Formula, System, Method, Remark, ⁷¹Ga NMR quadrupolar coupling parameter C_Q [MHz]
a-InGaZnO4 (cooling rate 3 K/ps), "Ga atom (bonded to 5 O at 1.85 to 2.13 Å), non-defective cell, melt-quench realization 5", HSE06 on r2SCAN geometries, such values missed their lab check; a learned potential made the glass, 26.7